formula, space group, theory, remark, enthalpy of formation [eV/atom]
cadmium metagermanate, R-3c, TM, doubtful: it includes the strain energy of another functional's geometry, -1.5
FeNZr2, P6_3/mmc, r²SCAN, doubtful, -0.8
Co8Hf, I4/mmm, GGA-PBEsol, -, -0.1
C4MoSiTa2, P3m1, MACE-MPA-0 (machine-learned potential), -, 0.1
Ni2PbY, P6_3/mmc, PET-OMat-S (machine-learned potential), -, -0.3
Sc6RuSe2, P-62m, SCAN, doubtful: it includes the strain energy of another functional's geometry, -0.9
Li2ScTe4Y, Imma, WC, doubtful: it includes the strain energy of another functional's geometry, -1.2
stannite BeCu2SnSe4, I-42m, PET-OMAD-S (machine-learned potential), -, -0.4
CoNb, Pmma, RPA@PBEsol, doubtful: it includes the strain energy of another functional's geometry, 0.0
CoGe, F-43m, MS-PBEl, doubtful: it includes the strain energy of another functional's geometry, 0.6
Co2FeB2, P4/mbm, OFR2, doubtful, -0.2
HfPtGe, P-62m, PET-MAD-S 1.6 (machine-learned potential), -, -0.9
C3NbTaW, P3m1, GGA-PBEsol, -, -0.4
IrRu3Zr2, R-3m, r²SCAN, -, -0.5
GeTiY, P4/nmm, r²SCAN, -, -0.8
F6FeMn, R-3, BLYP, not the ground state; doubtful: it includes the strain energy of another functional's geometry, -2.4
NiTe4Y5, I4/m, HSE, -, -1.3
ReSe4Ti, Cmmm, RPA@r²SCAN, -, -0.5
Cs5KAs2, P-6m2, SevenNet-0 (machine-learned potential), -, -0.3
ordered Hg0.6Zn0.4S, R3m, LDA, doubtful: it includes the strain energy of another functional's geometry, -0.5
ordered In0.5Al0.5Se, I-42d, LDA, -, -0.6
PtTi, C2/m, RPA@r²SCAN, doubtful: it includes the strain energy of another functional's geometry, -0.9
Nd2MnGaO6, P21/c, PBE+U, -, -3.0
C4OTi5, R-3m, GGA-PBEsol, -, -1.3
Se5Ta2, C2/c, r²SCAN, -, -0.7
MgAlB4, P6/mmm, PET-MAD-S 1.6 (machine-learned potential), -, -0.2
N5OTa6, I4/mmm, rMS-RPBEl, -, -0.8
GeP4SnSr2, I-4, HSE, -, -0.6
WMo2S2Te4, P3m1, r²SCAN+D3(BJ), -, -0.4
Ba2GaVO6, Fm-3m, RPA@r²SCAN, -, -2.7
In4Sn4Bi3Sb, P-43m, HSE, doubtful: it includes the strain energy of another functional's geometry, 0.2
Pt2ZrTeSe5, Cm, WC, -, -0.6